Simulation summary

| compound | space group | system | method | remark | result |
|---|---|---|---|---|---|
| a single Hf adatom on Al(111) | - | - | transition-state theory on r²SCAN+rVV10 | this method missed its lab check on barriers | per-path rate constant for hopping in the lowest-barrier direction at 25 °C 1.6e+10 s⁻¹; per-path rate constant for hopping in the lowest-barrier direction at 100 °C 3.7e+10 s⁻¹ |
| a-InGaZnO (In:Ga:Zn = 1:3:2) | - | O atom (bonded to 2 Ga and 2 Zn; to 2 Ga and 1 Zn without the defect; 3.80 Å from the defect) at an O vacancy (charge +2; the missing O was bonded to 2 In, 1 Ga and 1 Zn; nearest metals Zn at 2.2 Å, In at 2.3 Å, In at 2.3 Å, Ga at 2.9 Å and Ga at 3.2 Å) | DFT (r2SCAN) | such values missed their lab check; a learned potential made the glass | ¹⁷O quadrupole coupling constant (C_Q) 1.65 MHz; quadrupolar asymmetry 0.83 |
| V_N near the a-Al2O3/a-Si3N4 interface | - | 4.1 Å into the amorphous Si3N4 from interface 2, at a site bonded to 2 Si | hybrid DFT (HSE06) | one site in one model; this method missed its lab check | isotropic HFCC (29Si) of the atom with the largest spin population, charge state 0 -518.3 MHz |
| unsupported (111) nanosheet comprising 6 cationic layers of orthorhombic Pca21-ZrO2 | - | polar axis c, with 1 × (OH⁻ added on the positive face and H⁺ added on the negative face), doped with 1 Ti for Zr per 46 Å² cell, dopants in the outermost cation layer at the polarization's negative face | LDA on r²SCAN+rVV10 geometries | not checked against measurements | solution energy relative to rutile TiO2 and monoclinic ZrO2 0.229 eV per Ti |
| a Si dangling bond (backed by two Si and one O) near the interface of HfO2/SiO2 on Si(001) (model 2) | - | 0.5 Å into the Si from interface 1, the upper (001) face of Si against SiO2, total charge 0, reaction: Si• + HF → Si-F + H | r²SCAN+rVV10 + transition-state theory with a kT/h prefactor | one path at one site in one model; the released atom ends up bonded, not free; the reactants have a lower arrangement; not checked against measurements | lg(k_f/s⁻¹), ZPE-corrected, at 125 °C 3.1; lg(k_f/s⁻¹), ZPE-corrected, at 400 °C 7.4 |
| Nb2 cluster on freestanding monolayer MoS2 with one in 16 top S atoms missing | - | lowest form found, unreacted with the surface | DFT (PBEsol) | the same calculation in r2SCAN+rVV10 missed its lab check; rests on an intact structure that is metastable against reacting with the surface; the program warned about an electronic state; the flat form isn't level | energy released per atom on forming the adsorbed cluster from free gas-phase atoms (positive if exothermic) 5.96 eV |
| amorphous In-Ga oxide (In:Ga = 1:1) | - | In atom (bonded to 6 O; 3.00 Å from the defect) at an O vacancy holding one H (charge -1; as H on metal; the missing O was bonded to 1 In and 2 Ga; nearest metals Ga at 1.6 Å, Ga at 1.6 Å, In at 2.3 Å, In at 3.4 Å and Ga at 3.6 Å) | LAK on r²SCAN geometries | such values missed their lab check, which had only other elements; a learned potential made the glass; metals trap two of the electrons, and in HSE06 such forms are almost never as stable as charge +1 | ¹¹⁵In quadrupolar coupling constant C_Q -234 MHz |
| Si-terminated (021) surface of C49-TiSi2 containing one As-on-Ti point defect at a depth of 1.3 Å | - | axes a < c < b, As relaxes off the site | RPBE on rescaled rev-vdW-DF2 geometries | the same calculation in rev-vdW-DF2 missed its lab check on pure metals; the real surface would probably be partly covered by its own adatoms; metastable, as the impurity lies lower away from the site; reference state: metastable, as a structure with a displaced host atom lies lower | energy of the impurity at this site relative to the same kind of site 4.5 Å deep (negative means more stable here) -2.00 eV |
| (benzene)(1,3-cyclohexadiene)ruthenium adsorbed on bare θ-TaN(0001), ending in Ta | - | coverage 1.12 per nm², intact | r²SCAN+rVV10 | the program warned about an electronic state; partly dissociated, with a bond stretched by over 18%; the surface is metastable, as it has a lower form | largest Δr(Ru–C) upon adsorption 1.522 angstrom; maximum change in C–C bond length upon adsorption 0.152 angstrom; largest Δr(C–H) upon adsorption 0.061 angstrom |
| surface reaction CCCHCHCO_ads → CHCHCC_ads + CO_ads over Ir(100) | - | - | rev-vdW-DF2 | - | C···C distance in the TS, breaking bond 1.73 angstrom; TS imaginary mode frequency with a frozen slab (absolute value) 341 cm⁻¹; net QTAIM charge on the adsorbate in the transition state -0.73 e; E_ZPE(TS) − E_ZPE(IS) -0.06 eV |
| unsupported (001) nanosheet comprising 6 cationic layers of orthorhombic Pca21-ZrO2 | - | polar axis c, 1×2 cell, with 2 × (OH⁻ added on the positive face and H⁺ added on the negative face), doped with 2 Sm for Zr and 1 O vacancy per 53 Å² cell, dopants in the outermost cation layer at the polarization's positive face | LDA on r²SCAN+rVV10 geometries | not checked against measurements; includes a lasting rearrangement of the host; sensitive to the arrangement of H | doping-induced change in the vacuum level difference (positive polar surface minus negative polar surface) -0.23 eV |
| Pd in place of one Ni atom in the top plane of the ferromagnetic Ni(100) surface | - | - | r²SCAN+rVV10 on rescaled rev-vdW-DF2 geometries | the same calculation in rev-vdW-DF2 missed its lab check on pure metals | Pd_Ni defect formation energy (μ_Pd from solid Pd, μ_Ni from ferromagnetic bulk Ni) -0.39 eV; energy of the impurity at this site relative to the same kind of site 5.2 Å deep (negative means more stable here) -0.66 eV |
| bixbyite indium(III) oxide | - | F_i, net spin 2 μB at charge +1 and 1 μB at charge 0 | HISS | the same atoms are lower as another defect; the host also self-traps holes; such values missed their lab check | Franck-Condon photoionization energy for hole release from charge +1 1.93 eV |
| •N≡Al3 dangling bond with an added F, near the interface of Al2O3 on Al0.25Ga0.75N(0001) | - | 1.3 Å into the Al0.25Ga0.75N from interface 2, the N face, (000-1), of Al0.25Ga0.75N against Al2O3 | HISS | one site in one model; a lower structure may be missing; the passivant doesn't stay bonded at the defect; the defect moves or rebonds away from this site; the same calculation in HSE06 missed its lab check | thermodynamic charge-state transition energy (0/-1) from the valence band top of Al0.25Ga0.75N 1.67 eV; thermodynamic charge-state transition energy (-1/-2) from the valence band top of Al0.25Ga0.75N 2.44 eV |
| TiTaN2 | I41/amd | Pt migration by the interstitial mechanism, an ordered alloy | PBEsol on r²SCAN geometries | not checked against measurements | E_m along [100] 1.09 eV; activation energy for migration in three dimensions 1.32 eV; transition-state solution energy of Pt, highest saddle, vs. elemental bulk Pt 10.64 eV; energy of the true interstitial relative to the lowest-energy configuration, in which it occupies a host site 0.32 eV; direct interstitial hopping barrier (no intermediate substitutional configuration) 0.77 eV |
| uncovered (0001) face of cobalt | - | surface Co atom (bonded to 9 Co, and to C of the adsorbate; 0.1 Å above the adsorbate-free surface's top heavy atom; one of 3 alike) beside the adsorbed product of the step GaMe3 → GaMe2* + Me*, coverage 1.19 per nm² | RPBE ΔSCF on r²SCAN+rVV10 geometries | its lab check passed, but had no case like this; its calibration, in a metal, may not carry over; the product may have lower forms; about the mean of a spin-split line | Co 2p3/2 binding energy (referenced to the Fermi level, calibrated to one measured line) 778.16 eV |
| an intermediate of the gas-phase ligand exchange Ru(MeCp)2 + AlCl3 → Ru(MeCp)Cl + Al(MeCp)Cl2 | - | singlet, with both the old and the new bonds | ωB97X-D3(BJ) | - | Al–C separation for the bond created by the reaction 2.05 angstrom; MBO of the Al–C bond that forms in the reaction 0.89 |
| near-surface outward diffusion of atomic H in the Si-terminated ZrSi2(021) slab | - | axes c < a < b, 1.6 H atoms/nm², from its most stable site 2.58 to 5.16 Å deep to that up to 2.58 Å deep | RPBE on rescaled rev-vdW-DF2 geometries | not checked against measurements | overall barrier height excluding zero-point energy 0.21 eV |
| a-InGaZnO (In:Ga:Zn = 4:2:3) | - | O atom (bonded to 3 In and 1 Zn; 3.50 Å from the defect) at an O vacancy holding one H (charge -1; as H on metal; the missing O was bonded to 3 In and 1 Zn; nearest metals In at 2.0 Å, In at 2.0 Å, Zn at 2.3 Å, In at 2.7 Å and Zn at 3.2 Å) | DFT (r2SCAN) | not checked against measurements; a learned potential made the glass; it may ionize in a larger cell; metals trap two of the electrons, and in HSE06 such forms are almost never as stable as charge +1; without the cell's charged background, about 0.2 eV higher per unit of positive charge; with the core hole its sign may differ | initial-state O 1s binding energy relative to the average for oxygen in the defect-free film -0.10 eV; defect-induced initial-state shift in the O 1s binding energy of the same atom -0.36 eV |
| hydrogenated amorphous silicon, with 10% H (modelled as H12Si108) | - | reaction Si-H + NH3 → Si-NH2 + H2 of one molecule with one Si-H bond, at one 1.5 Å bond picked for a low transition state, with the attacked Si bonded to H at 1.50, Si at 2.32, Si at 2.36 and Si at 2.37 Å, and the leaving H to 1 Si, in the product | r²SCAN+rVV10 | a learned potential made the glass | atoms-in-molecules (AIM) charge on the Si undergoing attack 0.96 e; partial charge (Bader) on the molecule's N -1.60 e |
| one N atom on free-standing h-BN monolayer with a V_2 divacancy | - | at the transition state for passing through | r²SCAN+rVV10 | bonds of the sheet break open; the top is no saddle, but the path's highest minimum; changing places with one of the sheet's atoms may be far easier | net spin moment 1 μB; size of the largest atomic magnetic moment antiparallel to the main moment, integrated over its PAW sphere 0.54 μB; maximum atomic magnetic moment, absolute value integrated over the PAW sphere 0.61 μB |
| amorphous Ga-Zn-O with Ga:Zn = 2:1 | - | O atom (bonded to 2 Ga and 2 Zn; 3.58 Å from the defect) at an O vacancy holding one H (charge +1; as H on metal; the missing O was bonded to 3 Ga; nearest metals Ga at 1.8 Å, Ga at 1.9 Å, Ga at 2.9 Å, Ga at 3.5 Å and Zn at 3.5 Å) | DFT (r2SCAN) | such values missed their lab check; a learned potential made the glass | ¹⁷O quadrupole coupling constant (C_Q) -4.42 MHz; quadrupolar asymmetry 0.67 |
| a-InGaZnO (In:Ga:Zn = 10:1:1) | - | In atom (bonded to 6 O; 3.67 Å from the defect) at an O vacancy (charge +2; the missing O was bonded to 4 In; nearest metals In at 2.0 Å, In at 2.2 Å, In at 2.3 Å, In at 2.3 Å and Ga at 3.4 Å) | LAK on r²SCAN geometries | such values missed their lab check, which had only other elements; a learned potential made the glass | ¹¹⁵In quadrupolar coupling constant C_Q 149 MHz |
| IrO2 | P42/mnm | Si migration by the vacancy mechanism, on Ir's site, paired with a vacancy of Ir | optB86b-vdW on r²SCAN geometries | not checked against measurements; activation energies built on it missed their lab check | activation energy for migration in three dimensions 4.01 eV; energy of the highest solute–vacancy exchange transition state above the lowest-energy solute–vacancy pair 2.61 eV |
| titanium trialuminide | I4/mmm | site-exchange disorder, D022 structure, long-range order parameter 0.50, where 1 is ordered and 0 random, begun with parallel moments, atoms at rest, averaged over directions, two spin channels in parallel | r²SCAN + Kubo-Greenwood on PBEsol geometries | not checked against measurements; spin mixing could raise it; a cell changed shape, which a film might not allow; this functional tends to overestimate metals' moments; relaxed without spin | ρ_0 147 μΩ·cm |
| tetragonal germania | - | Sb_Ge–v_Ge complex, charge -2, spin 1/2, about C1 symmetry, nucleus: O with 3 Ge at 1.88 to 1.93 Å, 2.47 Å from the atom with the most spin | DD-PBE0 on HSE06 geometries | - | ¹⁷O isotropic hyperfine coupling constant -16.7 MHz; anisotropic part b of the ¹⁷O hyperfine interaction (A∥ = a_iso + 2b) -13.5 MHz; e²qQ/h for ¹⁷O 7.02 MHz; site spin magnetisation (Voronoi-cell integration) 0.071 electrons |
| silicon | - | N_Si–C_i complex, net spin 1 μB at charge 0 and 0 μB at charge -1 | DD-r²SCAN | such barriers missed their lab check, and real ones can be far lower | height of the crossing point above the initial-state minimum in the configuration coordinate diagram, electron capture at q = 0 0.00 eV; ΔE_b for e⁻ capture (Marcus), initial charge state 0 0.00 eV; Marcus barrier for valence-band hole capture by the -1 charge state 1.05 eV |
| Al adatom on Rh(111) precovered with 11.9 Al atoms per nm² | - | 1.01 nm² cell | r²SCAN+rVV10//rev-vdW-DF2 | the same calculation in rev-vdW-DF2 missed its lab check on clean surfaces; the surface itself rearranges; the layer rearranges into a higher form than its reference, and a lower one may exist; the search may have missed a lower arrangement of the layer; the slab's lower magnetic state isn't used | formation energy referenced to solid Al -0.87 eV; change in adsorption energy relative to the clean surface (positive = weaker binding) 0.20 eV |
| N on O's site near the interface of amorphous Al2O3 on amorphous InGa3Zn2O8 | - | 1.8 Å into the amorphous Al2O3 from interface 1, at a site bonded to 2 Al + 1 Ga | TASK | one site in one model; shallow levels aren't counted; includes a wider rearrangement of the stack; a more oxidized form may be more stable | stable charge state at the a-InGa3Zn2O8 VBM 3 e; stable charge state at the CBM of amorphous InGa3Zn2O8 -1 e |
| a shorted capacitor of wurtzite Al0.67Sc0.33N (0001) between Pt(111) electrodes | - | 8 cation planes thick, ordered alloy with zigzag chains of the rarer cation, fcc Pt strained to fit the film, abrupt single-domain model, polarized from bottom to top, with one added H atom in the top electrode, one per 55 Å², neutral cell | r²SCAN+rVV10 | not checked against measurements | d(H–Pt) from the added H to the nearest Pt, relaxed 1.69 angstrom |
| HfO2 in the tetragonal P42/nmc structure with Be replacing 3.12% of the cations, charge-balanced by vacancies on 1.56% of the O sites | - | clamped to the polar phase's (111) plane at -2% biaxial strain, in its own lowest orientation, one quasi-random Hf31BeO63 cell | DFT (r2SCAN) | the same calculation in r2SCAN+rVV10 missed its lab check; the tetragonal cell is distorted, and is tetragonal only on average | mean strain-clamped static permittivity, electronic plus ionic 28.0; clamped out-of-plane static dielectric constant, with the fourfold axis tilted about 55° from the normal 29.8; minimum principal value of the static relative permittivity tensor at fixed strain 19.0; intermediate principal value of the clamped static dielectric tensor 32.4; largest principal low-frequency dielectric constant, clamped (fixed strain) 32.7 |
| zinc-blende SiGe | - | Co_i, an ordered alloy, charge +1, spin 1, about Td symmetry, nucleus: Ge with 4 Si at 2.40 Å, 4.86 Å from the atom with the most spin, mean of 4 alike | r²SCAN on HSE06 geometries | the isotropic part lacks core polarization | a_iso(⁷³Ge) 1.27 MHz; ⁷³Ge anisotropic hf coupling A_aniso (A∥ = A_iso + 2A_aniso) 0.05 MHz |